crystal	symmetry	system	functional	result	experiment
orthorhombic As2 F7 Mn2 Y3	Imm2	-	r2SCAN+U	density 4.75 g/cm³; energy above competing phases 37 meV/atom	-
hexagonal H2 In3 La3 Pd3	P-62m	non-spin-polarized	r²SCAN	density 8.02 g/cm³; cohesive energy 4.06 eV/atom; states at Fermi level 0.703 per eV per atom	-
rhombohedral Ba2 La6 O11	R-3m	-	r2SCAN+rVV10	density 6.50 g/cm³; energy above competing phases 11 meV/atom; cohesive energy 6.76 eV/atom	-
hexagonal La1 O4 V1	P6₄22	-	r²SCAN	density 3.93 g/cm³; cohesive energy 6.55 eV/atom	-
elpasolite Cs₂NaLaCl₆	Fm-3m	-	r2SCAN+rVV10	density 3.29 g/cm³; energy above competing phases 17 meV/atom; cohesive energy 4.01 eV/atom	Cs2NaLaCl6 (elpasolite, Fm-3m): density 3.26 g/cm³ (single crystal, Ce-doped)
trigonal Ge1 Li1 O6 Re1	P312	-	r²SCAN	density 6.01 g/cm³; energy above competing phases 219 meV/atom; cohesive energy 5.06 eV/atom	-
rhombohedral As2 O6 Sr1 Ti1	R-3	-	r²SCAN	density 4.60 g/cm³; energy above competing phases 176 meV/atom; cohesive energy 5.12 eV/atom	-
RbHoSe2	R-3m	-	PBE	density 5.50 g/cm³; energy above competing phases -157 meV/atom	-
ScVC2	P63/mmc	-	r²SCAN	density 4.69 g/cm³; energy above competing phases -36 meV/atom; cohesive energy 6.63 eV/atom; states at Fermi level 0.32 per eV per atom	-
monoclinic C1 Cl3 I6	Cm	-	r2SCAN+D4	density 3.89 g/cm³; energy above competing phases 95 meV/atom	-
K2Mn(SeO3)2	R-3m	-	PBE	density 3.62 g/cm³; cohesive energy 3.99 eV/atom	-
pyrite-type CdO₂	-	-	r²SCAN	density 6.39 g/cm³; energy above competing phases 177 meV/atom; cohesive energy 2.92 eV/atom	-
orthorhombic B1 Ni2 Zn1	Cmcm	-	r²SCAN	density 8.12 g/cm³; energy above competing phases 158 meV/atom; cohesive energy 4.37 eV/atom; states at Fermi level 0.49 per eV per atom	-
cubic H1 Mn1 Pd3	Pm-3m	-	r²SCAN	density 10.01 g/cm³; energy above competing phases -21 meV/atom; cohesive energy 3.91 eV/atom; states at Fermi level 0.35 per eV per atom	-
tetragonal Al2 Eu1 Os4 Si2	I4/mmm	-	r²SCAN	density 12.09 g/cm³; energy above competing phases 122 meV/atom; cohesive energy 6.13 eV/atom; states at Fermi level 0.93 per eV per atom	-
rhombohedral Ba3 Er4 O9	R32	-	r²SCAN	density 7.68 g/cm³; energy above competing phases 11 meV/atom	-
PbFCl-type EuBrF	-	-	r2SCAN+rVV10	density 6.62 g/cm³; energy above competing phases -68 meV/atom; cohesive energy 4.91 eV/atom	-
double perovskite Sr₂ZnIrO₆	P2₁/c	-	r²SCAN	density 7.09 g/cm³; energy above competing phases -29 meV/atom; cohesive energy 4.93 eV/atom	-
trigonal Sb2 Sr1 Zn2	P-3m1	-	r²SCAN	density 5.63 g/cm³; energy above competing phases -42 meV/atom; cohesive energy 2.57 eV/atom	-
Tl2ZrSnS4	C2/c	-	r2SCAN+rVV10	density 6.25 g/cm³; energy above competing phases 5 meV/atom; cohesive energy 4.32 eV/atom	-
Ac4BiO4Br	C2/m	-	r²SCAN	density 8.40 g/cm³; energy above competing phases 24 meV/atom; cohesive energy 6.02 eV/atom	-
CsCl-type CsAu	-	-	r²SCAN	density 7.01 g/cm³; cohesive energy 2.41 eV/atom	density 7.065 g/cm³ (CsCl type)
hexagonal Mg1 Po1	P6₃mc	-	r²SCAN	density 5.25 g/cm³; energy above competing phases -402 meV/atom; cohesive energy 2.72 eV/atom	Mg1 Po1 (NiAs type, P63/mmc): density 6.7 g/cm³ (calculated from lattice parameters)
monoclinic Be1 C2 Ca1 O6	C2	-	r²SCAN	density 2.22 g/cm³; energy above competing phases 29 meV/atom; cohesive energy 6.03 eV/atom	-
orthorhombic B6 Re2 Ta1	Cmcm	-	PBE	density 11.97 g/cm³; energy above competing phases 91 meV/atom; cohesive energy 7.23 eV/atom; states at Fermi level 0.26 per eV per atom	-
monoclinic O4 Ti1 V1	P2/c	-	r2SCAN+U	density 4.49 g/cm³; energy above competing phases 25 meV/atom	-
hexagonal Cs1 F6 Hg2 K1	P6₃/mmc	-	r²SCAN	density 5.78 g/cm³; energy above competing phases 73 meV/atom; cohesive energy 2.89 eV/atom	-
Gd2LuCoS6	P21/c	-	r²SCAN	density 6.08 g/cm³; energy above competing phases 100 meV/atom; cohesive energy 5.27 eV/atom	-
triclinic Be1 Ca3 N4 Ti1	P-1	-	r²SCAN	density 2.98 g/cm³; cohesive energy 5.07 eV/atom	-
scheelite-type KIO₄	-	-	r²SCAN	density 3.71 g/cm³; energy above competing phases 68 meV/atom	density 3.62 g/cm³ (tetragonal, 298 K)
Li2CrCl4	C2/c	-	r2SCAN+U	density 2.40 g/cm³; energy above competing phases -1 meV/atom	-
rhombohedral Ag3 Au5 S4	R-3m	-	PBEsol	density 8.18 g/cm³	-